First-principles data

- clean (0001) facet of Ru, reaction Ru(tmm)(CO)3 → Ru(tmm)(CO)2* + CO* (Ru(tmm)(CO)3 = tricarbonyl(trimethylenemethane)ruthenium) at a full inhibitor layer of 1-hexene (bound by BuCHCH2 → C6H11* + ½ H2; 4.4 per nm²), lateral cell area 1.57 nm², under 10 Pa of gas: transition-state theory on rev-vdW-DF2//r2SCAN+rVV10 (remark: not checked against measurements; an unconfirmed saddle; the inhibitors move aside, over an unknown barrier; the product can fall back, so it assumes a further step that takes 1 s; the top may be a constrained point on the way into the layer; with estimated vibrations) log10 of the net rate per site in s⁻¹, ignoring competing reactions (150 °C) -15.8, log10 of the net rate per site in s⁻¹, ignoring competing reactions (250 °C) -15.5, log10 of the net rate per site in s⁻¹, ignoring competing reactions (350 °C) -15.3
- SiOCH model surface of methylated a-SiO₂ (2.8 Si-CH₃/nm², 1.4 OH/nm²), reaction Ru(tmm)(CO)3 → Ru(tmm)(CO)2* + CO (Ru(tmm)(CO)3 = tricarbonyl(trimethylenemethane)ruthenium) at a full inhibitor layer of (tert-butyl)(dimethylamino)dimethylsilane (bound by SiMe2(tBu)(NMe2) + H* → SiC6H15* + C2H7N; 0.7 per nm²), lateral cell area 1.45 nm², under 10 Pa of gas: transition-state theory on optB88-vdW//r2SCAN+rVV10 (remark: not checked against measurements; a spectator ligand has slipped on or left its metal; from a constrained structure, not a true saddle; one patch of a glass that a learned potential made; the constraint may raise the top; the slab may have a lower form; the true top may be higher; with estimated vibrations) log10 of the net rate per site in s⁻¹, ignoring competing reactions (150 °C) -18.7, log10 of the net rate per site in s⁻¹, ignoring competing reactions (250 °C) -15.2, log10 of the net rate per site in s⁻¹, ignoring competing reactions (350 °C) -12.9
- OH-terminated amorphous HfO₂ (6.7 OH nm⁻²), reaction O-H* + HfCp(OMe)3 → O-Hf(OMe)3* + CpH (HfCp(OMe)3 = (cyclopentadienyl)trimethoxohafnium) at a full inhibitor layer of (dimethylamino)trimethylsilane (bound by SiMe3(NMe2) + H* → SiC3H9* + C2H7N; 2.5 per nm²), lateral cell area 1.19 nm², under 10 Pa of gas: transition-state theory on rev-vdW-DF2//r2SCAN+rVV10 (remark: not checked against measurements; one patch of a glass that a learned potential made; with estimated vibrations) log10 of the net rate per site in s⁻¹, ignoring competing reactions (150 °C) -25.8, log10 of the net rate per site in s⁻¹, ignoring competing reactions (250 °C) -22.2, log10 of the net rate per site in s⁻¹, ignoring competing reactions (350 °C) -19.8
- clean (110) facet of W, reaction Al(iBu)3 → Al(iBu)2* + iBu* (Al(iBu)3 = triisobutylaluminium) at a full inhibitor layer of butanethiol (bound by BuSH → C4H9S* + ½ H2; 6.1 per nm²), lateral cell area 1.48 nm², under 10 Pa of gas: transition-state theory on r2SCAN+rVV10 (remark: not checked against measurements; from a constrained structure, not a true saddle; the final products' energy is unknown; with estimated vibrations) log10 of the net rate per site in s⁻¹, ignoring competing reactions (150 °C) -131.0, log10 of the net rate per site in s⁻¹, ignoring competing reactions (250 °C) -106.7, log10 of the net rate per site in s⁻¹, ignoring competing reactions (350 °C) -90.1